First-principles data

When a neutral vacant tin site (site 5 of 6) in Sn3Si2 in Cm, no. 8 (30-atom cell, Si-rich growth conditions) is calculated with MS1 (remark: doubtful: it includes the strain energy of another functional's geometry), the formation energy E_f is 1.41 eV. We ran GGA-PBEsol on the (11-20) surface of V2Mn3CoSi2 in R3m (7.9 Å film) (remark: doubtful) and found that its work function φ is 4.72 eV.